{"formula": "CH3CH2OH adsorbed on Ru(0001)", "xc": "rev-vdW-DF2", "remark": "this method missed its lab check on binding energies", "harmonic free energy of adsorption at 10 Pa (200 °C) [eV]": 0.36, "harmonic free energy of adsorption at 10 Pa (300 °C) [eV]": 0.61, "harmonic free energy of adsorption at 10 Pa (400 °C) [eV]": 0.84}
{"formula": "Me-amd adsorbed on Co/Si-terminated CoSi(100)", "case": "Me-amd: N,N'-dimethylacetamidinate", "xc": "optB88-vdW//rev-vdW-DF2", "remark": "the same calculation in rev-vdW-DF2 missed its lab check", "formation energy (against CH4(g), NH3(g) and H2(g)) [eV]": 2.27}